DFT results

[PBEsol] GdYIr3Ga (R3m, no. 160), under 8 GPa pressure: average DOS within approximately ±0.2 eV of the Fermi level = 0.546 states/eV per atom, spin polarisation near the Fermi level = 0.40 %, largest local magnetic moment (spin contribution) = 6.963 μ_B
[HSE06] SrCaLa2Au (P4/mmm, no. 123): frequency of the lowest Γ-point optical mode (negative values denote imaginary frequencies) = 38.77 cm^-1
[PBEsol] ordered Ba0.75Sr0.25 (P-6m2, no. 187): out-of-plane (c-axis) ρλ product = 30.95 10⁻¹⁶ Ω m²
[r²SCAN] CdZn6Se7 (R3m, no. 160): C33 = 116.8 GPa, C44 = 22.74 GPa, polycrystalline Poisson's ratio ν (Hill average) = 0.313, longitudinal sound velocity vl (polycrystalline) = 4.293 km s⁻¹, polycrystalline transverse sound velocity = 2.240 km s⁻¹, elastic-constant Debye temperature TD = 260.4 K
[PBEsol] HfV2C2N (P3m1, no. 156), in the HfTi2C2N lattice: average DOS within approximately ±0.2 eV of the Fermi level = 0.423 states/eV per atom, orientationally averaged unscreened plasma frequency = 3.470 eV, basal-plane Drude plasma energy ħω_p = 4.005 eV, ωp ∥ c = 2.009 eV, bulk resistivity × MFP, directional mean = 14.78 10⁻¹⁶ Ω m², ab-plane ρ × λ = 11.21 10⁻¹⁶ Ω m²
[SevenNet-0 (machine-learned potential)] MnRh2Al3 (P4/mmm, no. 123), (001) plane strained biaxially by +1.5%, remaining dimensions unchanged: frequency of the lowest Γ-point optical mode (negative values denote imaginary frequencies) = 96.68 cm^-1
[r²SCAN] RbCsMgBrCl3 (I4mm, no. 107), (001) in-plane biaxial strain of +2%: volume = 32.4 Å3/atom
[PET-OMat-S (machine-learned potential)] Be2Ge2P3Bi (C2, no. 5): frequency of the lowest Γ-point optical mode (negative values denote imaginary frequencies) = 90.96 cm^-1
[HSE06+D3(BJ)] SnPt2S2Se4 (C2, no. 5) (remark: without LO-TO splitting): highest phonon wavenumber at q = 0 (without LO–TO splitting) = 338 cm^-1
[PBEsol] CuPSe (Pnma, no. 62) (remark: without LO-TO splitting): highest phonon wavenumber at q = 0 (without LO–TO splitting) = 410 cm^-1
[PBEsol] Zr2PdSi2 (P4/mbm, no. 127) (remark: without LO-TO splitting): highest phonon wavenumber at q = 0 (without LO–TO splitting) = 441 cm^-1
[r2SCAN+D3(BJ)] YHBr2 (P63/mmc), +1.2% biaxial strain in the (0001) plane: cell parameter a = 3.862 Å, c-axis length = 13.96 Å, crystallographic density Dx = 4.599 g/cm3, mean nearest-neighbour (NN) spacing = 2.578 Å, shortest Br–X distance (X in the first shell) = 2.926 Å, longest Br–neighbour distance in the first coordination sphere = 2.926 Å
[optPBE-vdW] MgCoGe (P4/nmm, no. 129), (001) in-plane biaxial strain of -0.75%: volume = 15.5 Å3/atom
[r2SCAN+SOC] Au2In2CuSb (R3m, no. 160): average DOS within approximately ±0.2 eV of the Fermi level = 0.351 states/eV per atom
[MACE-MPA-0 (machine-learned potential)] Mg7S2Se3Te2 (R3m, no. 160), (0001) in-plane biaxial strain of -1%: energy relative to the unstrained structure = 1.467 meV/atom, mean biaxial stress (tension positive) = -0.846 GPa
[PBEsol] La2Rh4FeNiB2 (I4/mmm, no. 139): magnetic moment per atom = 0.16 Bohr magnetons per atom